| formula | case | method | remark | electric quadrupole coupling constant C_Q of the O-17 nucleus [MHz] |
|---|---|---|---|---|
| amorphous In-Ga-Zn oxide (In:Ga:Zn = 3:1:1) | O atom (bonded to 3 In and 1 Zn; 3.68 Å from the defect) at interstitial H (charge +1; as a hydroxyl; nearest metals Ga at 2.4 Å, In at 2.6 Å, Ga at 2.6 Å, In at 2.9 Å and In at 2.9 Å) | LAK on r2SCAN geometries | such values missed their lab check; a learned potential made the glass | 3.54 |